First-principles data

LAK on r2SCAN geometries gives bulk AlN (P63mc) in which germanium occupies 2.78% of the aluminum positions (impurity density 1.3×10²¹ cm⁻³) (periodically repeated neutral dopants, lattice constants fixed at the undoped r2SCAN values, no SOC) (remark: not checked against measurements) a mean energy of the majority-spin Ge p level in the conduction band (above the valence band edge) of 6.05 eV, a bottom of the majority-spin Ge p level in the conduction band (above the valence band edge) of 5.85 eV, a top of the majority-spin Ge p level in the conduction band (above the valence band edge) of 6.58 eV, a filling of the majority-spin Ge p level in the conduction band of 0.0 % and a share on Ge of the majority-spin Ge p level in the conduction band of 30 %.